crystal  case  theory  remark  log10 of the reaction rate per free site in s⁻¹ from the gas at 1 Torr and 800 °C  log10 of the reaction rate per free site in s⁻¹ from the gas at 1 Torr and 1000 °C
otherwise H-covered Si(001)-2×1 with unrebonded SB steps  reaction SnH4(g) → SnH3* + H* (dissociative adsorption) at two neighbouring atoms of a step's edge (bare Si and bare Si), 4.73 nm² cell  transition-state theory on rev-vdW-DF2//r2SCAN+rVV10  r2SCAN+rVV10 missed its lab check on barriers; a barrierless path may exist; a spin crossing wasn't calculated; its electronic state is in doubt  4.4  4.3